Calculated properties

r2SCAN+U fit to orders run on V4O7 (P-1), transition: Curie finished: mean-field TC from exchange constants fitted to the energies of magnetic configurations = 244 K, Curie-Weiss temperature from energy mapping = 156 K, magnon band width W_mag (fit to spin configurations) = 203 meV, spin-wave stiffness D from energy mapping = 122 meV Å²; vs expt.: Curie-Weiss temperature = -20 K (fit above the metal-insulator transition)